First-principles data

amorphous In-Zn oxide (In:Zn = 1:5), O atom (bonded to 1 In and 3 Zn; to 1 In and 4 Zn without the defect; 3.25 Å from the defect) at an O vacancy holding one H (charge -1; as H on metal; the missing O was bonded to 1 In and 3 Zn; nearest metals Zn at 1.9 Å, Zn at 2.0 Å, Zn at 2.1 Å, In at 2.6 Å and Zn at 3.1 Å) by LAK on r2SCAN geometries (remark: such values missed their lab check; a learned potential made the glass; metals trap two of the electrons, and in HSE06 such forms are almost never as stable as charge +1) -> quadrupole coupling C_Q of ¹⁷O -1.97 MHz